Crystal & Space group & experiment & Theory & Result \\
\hline
PtSnTe & Pca21 & - & r²SCAN & volume per atom 23 A^3/atom \\
Mn3NiPd2As3 & Amm2 & - & r²SCAN & E_f -0.4 eV atom⁻¹ \\
α-PbF2 & Pnma & - & r²SCAN & Pb s character of the valence band edge 36 % \\
2H-SiC & P63mc & density = 3.18 g/cm³ (α (2H), single crystal, whiskers); SiC (phase not stated): cohesive energy = 6.115 eV per atom & r²SCAN & density ρ 3.22 g/cm3; formation energy ΔEcp relative to the most competing phases -295 meV per atom; E_coh per atom 6.44 eV atom⁻¹ \\
ordered CsBr0.5Cl0.5 & R-3m, #166 & - & r²SCAN+rVV10 & total magnetic moment per atom 0.0 μB/atom \\
Na2HgSnS4 & I-4, #82 & - & r²SCAN & volume per atom 27 A^3/atom \\
Cs4Mn3F13 & P4/mmm, #123 & - & r²SCAN & calculated band-gap energy 0.0 eV \\
M'-LuTaO4 & - & - & r²SCAN & E_f -3.5 eV atom⁻¹ \\
CsNi3In5 & P6/mmm & - & r²SCAN & density ρ 6.21 g/cm3; formation energy ΔEcp relative to the most competing phases 33 meV per atom; E_coh per atom 3.17 eV atom⁻¹; total density of states (TDOS) at EF 0.33 per eV per atom \\
BaSnS2 & P21/c, #14 & band gap = 2.4 eV (monoclinic) & DD-RSH-CAM with spin-orbit coupling & calculated band-gap energy 2.6 eV \\
rock-salt ScC & Fm-3m & density = 3.59 g/cm³ & PBE & density ρ 3.69 g/cm3; E_coh per atom 6.14 eV atom⁻¹; total density of states (TDOS) at EF 0.71 per eV per atom \\
InAlS2 & I4/mcm & - & r²SCAN & total magnetic moment per atom 0.0 μB/atom \\
ScCu4Sn & F-43m, #216 & - & r²SCAN & E_f -0.2 eV atom⁻¹ \\
Ni4P & P-421c, #114 & - & PBE & E_f -0.3 eV atom⁻¹ \\
Li2MgSiSe4 & Pc, #7 & - & r²SCAN+rVV10 & E_f -1.1 eV atom⁻¹ \\
manganite (MnO(OH)) & - & - & r²SCAN+U & max. atomic moment 3.40 Bohr magnetons; Js 1.39 T; magnetic energy difference ΔE = E_other − EFM (lowest-energy other order) 8 meV per magnetic atom \\